Simulation summary

SiH$_{2}$I$_{2}$ adsorbed at Co/Si-terminated CoSi(100) with 1.3 nm⁻² of pre-adsorbed iPr-amd, 1.56 nm² cell, iPr-amd: N,N'-diisopropylacetamidinate / rev-vdW-DF2 / smallest bond length between Si of the adsorbate and Co of the surface: 2.19 Å / smallest bond length between H of the adsorbate and Co of the surface: 1.54 Å / smallest bond length between I of the adsorbate and Co of the surface: 2.56 Å / longest iodine-silicon bond length in the adsorbate: 2.68 Å / longest silicon-hydrogen bond length in the adsorbate: 1.82 Å
InGaZnO$_{4}$ (R3m) doped with titanium to 4.9×10²⁰ atoms/cm³ (4% of the zinc sites), crystalline, Ga and Zn in distinct layers, ordered neutral dopants, lattice constants fixed at pristine r2SCAN values, SOC neglected / LAK on r²SCAN geometries (remark: not checked against measurements) / theoretical undoped host band gap: 1.980 eV